Mg<sub>2</sub>Cd<sub>3</sub>Zn<sub>3</sub>O<sub>8</sub> (P3m1) | SevenNet-0 (machine-learned potential) (remark: without LO-TO splitting) | ω<sub>max</sub>(Γ): 558 cm^-1
Fe<sub>3</sub>PtCo<sub>4</sub> (P4/mmm) | MACE-MPA-0 (machine-learned potential) | elastic stiffness coefficient c<sub>44</sub>: 135.9 GPa | Hill-averaged Poisson ratio: 0.329
LiCu (R-3m) | DFT-PBE | ρ<sub>calc</sub>: 4.497 g/cc | mean nearest-neighbor separation: 2.627 Å | lattice parameter a: 2.627 Å | cell length c: 13.07 Å | average nearest-neighbor distance at the 12-coordinate Cu site: 2.640 Å
Ru<sub>2</sub>SnSeS<sub>2</sub> (Pc), +2% uniaxial strain along [010] | DFT-PBEsol | maximum first-shell S–neighbour separation r<sub>max</sub>: 2.550 Å | strain averaged over the two transverse directions: -0.497 %